DFT results

At the DFT-r2SCAN level, Zn at the Σ19 (116)[1-10] symmetric tilt grain boundary in bcc Mo (replacing Mo at the most compressed boundary site, coverage of one solute atom per 0.61 nm²) (remark: this method missed its lab check) shows an energy change on moving the solute from a substitutional site in bulk Mo to the segregation site of -1.02 eV.